Computed values

When LiPd$_5$PtCd (space group P4/mmm) is calculated with GGA-PBE (remark: doubtful: it includes the strain energy of another functional's geometry), the energy of mixing from LiPt6Cd and LiPd6Cd in the P4/mmm structure is -19.93 meV/atom.